Calculated properties

SnRhZrLi in No. 216 by MACE-MPA-0 (machine-learned potential) (remark: without LO-TO splitting) -> maximum zone-center phonon frequency (no LO-TO splitting) 419 cm⁻¹
Mn8C in Fm-3m by r²SCAN (remark: doubtful; without LO-TO splitting) -> maximum zone-center phonon frequency (no LO-TO splitting) 618 cm⁻¹